{"compound": "amorphous InGaZnO4 of low density (5.24 g/cm³)", "system": "O atom (bonded to 2 In, 1 Ga and 1 Zn; 2.78 Å from the defect) at an O vacancy holding one H (charge +1; as H on metal; the missing O was bonded to 1 In, 1 Ga and 1 Zn; nearest metals Zn at 1.8 Å, In at 2.0 Å, Ga at 2.8 Å, Zn at 3.0 Å and Zn at 3.3 Å)", "method": "HSE06 on r2SCAN geometries", "remark": "such values missed their lab check; a learned potential made the glass; the structure isn't a minimum in HSE06", "¹⁷O QCC (C_Q) [MHz]": 3.43}